Computed values

* ordered AlSe₀.₅S₀.₅, 2D slab, keeping the Ga₂SeS lattice: optB88-vdW electron affinity 4.1 eV
* germanium selenide (GeSe), 2D slab, isotropic in-plane strain of -2%: PW91 electron affinity 3.5 eV